DFT results

FePt2Ni (Cmmm, No. 65), (001) biaxial strain, ε = -1%; DFT-PBEsol; magnetic moment per atom: 0.0 μB/atom
Cr4AlSnC2 (P-6m2, No. 187), (0001) biaxial strain, ε = -2.4%; PBE+D2; magnetic moment per atom: 0.1 μB/atom
Y3PbVO8 (Cmcm); DFT (r2SCAN); magnetic moment per atom: 0.0 μB/atom
Mg7V (I4/mmm, No. 139), (110) biaxial strain, ε = -2.4%; DFT (LDA); magnetic moment per atom: 0.0 μB/atom
Gd4Rh7Sb6 (Im-3m, No. 229); PBE+U; magnetic moment per atom: 0.0 μB/atom
CuHf (Pm-3m); revPBE (remark: doubtful); magnetic moment per atom: 0.3 μB/atom
VSSe (P3m1, No. 156); PBE+D3(BJ) (remark: doubtful); magnetic moment per atom: 0.1 μB/atom
BaCaMn2O6 (P4/mmm); DFT-PBE (remark: not the ground state); magnetic moment per atom: 0.6 μB/atom